Calculated properties

r2SCAN meta-GGA run on Ca₂LaPtSr (P4/mmm) finished: cell volume per atom = 38 Å³/atom
r2SCAN meta-GGA run on B₂Rh₃Tb (P6/mmm) finished: terbium 5d density of states at the Fermi energy per eV per terbium atom = 0.28, rhodium 4d density of states at the Fermi energy per eV per rhodium atom = 0.39, boron 2p density of states at the Fermi energy per eV per boron atom = 0.22